Computed values

Ca_Cr in L12 CrPt₃ (on 1 of 8 sublattice sites) was studied in GGA-PBEsol, where its substitution energy equals -0.84 eV.

Within HSE, Be_Ge (10-fold site) in Ge₃Nb₅ (space group Fmmm) (on 1 of 12 sublattice sites) is found to have a density of states within about 0.4 eV of the Fermi level of 0.283 states/eV per atom.

Within r²SCAN, Co_Ni (next to 12 Ni) in Fe₃Ni₁₃ (space group P-6m2) (on 1 of 39 sublattice sites) is found to have a density of states within about 0.4 eV of the Fermi level of 0.779 states/eV per atom, a spin polarisation near the Fermi level of -63.59 %, a net spin moment of the cell of 55.85 μB and a largest spin moment on one atom of 3.111 μB.

A thin (10-10)-oriented layer of Cu₆La₂Sr (film thickness ca. 13 Å, Miller–Bravais indices {11-20} in the hexagonal parent, Ni substitution at the outermost Cu positions) was studied in r²SCAN, where its work function equals 3.17 eV.

BaSr2Pd2 (space group Cmc21) was studied in r²SCAN, where its volume equals 34.5 Å³/atom.

Within r²SCAN+rVV10, a two-dimensional structure of BrCoTe (space group Pmmn) (2-layer stack) is found to have a density of states within about 0.2 eV of the Fermi level of 0.288 states/eV per atom, a spin polarisation near the Fermi level of 11.82 % and a largest spin moment on one atom of 0.341 μB.

Within sX-LDA, the (100) surface of CdCsInP₂ (space group C2/m) (20.5 Å thin film) is found to have an electron affinity of 3.04 eV.

Within LDA, ordered SrMo₀.₅W₀.₅O₃ (space group C2/m) is found to have a density of states within about 0.4 eV of the Fermi level of 0.345 states/eV per atom.

Within HSE, the (100) surface of ScZn₅Zr₂ (space group I4/mmm) (8.9 Å thin film) (remark: doubtful: it includes the strain energy of another functional's geometry) is found to have a surface energy of 1.56 J/m2.

AgGaSe₃Zn (space group P1) was studied in r²SCAN, where its calculated band gap equals 0.54 eV.

The (001) surface of Ba2CuP2O8 (space group C2/m) (13.2 Å film) was studied in HSE (remark: not the ground state), where its surface energy equals 0.33 J/m2.

Within GGA-PBEsol, Ti5Si3O (space group P63/mcm) is found to have a formation energy of -1.34 eV/atom.